DFT results

Zr₃NbC₂N₂ (R-3m, rhombohedral) / HSE12 / average DOS within approximately ±0.2 eV of the Fermi level 0.260 states/eV per atom
FeRh₂Al₈, (001)-cut slab, roughly 11 angstroms thick, using the ordered phase's crystallographic axes / DFT-HSE06 (remark: not the ground state) / average DOS within approximately ±0.2 eV of the Fermi level 0.209 states/eV per atom / max. atomic spin moment m_s 2.268 μ_B
Sr₈Ca (I4/mmm, tetragonal), (110)-oriented surface, film thickness 17.6 Å / r²SCAN+rVV10 / workfunction 2.62 eV
CoPt2Ni3 (P-3m1), (10-10) surface, 4.6 Å film / DFT-r2SCAN / net spin moment 0.93 μB per atom